An ordered monolayer of the alkene C14H25F3 (Si-H* + R-CH=CH2 → Si-CH2CH2R*, R = 12,12,12-trifluorododecyl) on H-passivated Si(100)-2×1 surface with H–Si–Si–H dimers (3.38 molecules/nm², 2 per cell) was studied in rev-vdW-DF2 (remark: this kind of calculation missed its lab check; such tilts were far too large), where its average tail tilt angle from the surface normal equals 51.5 °.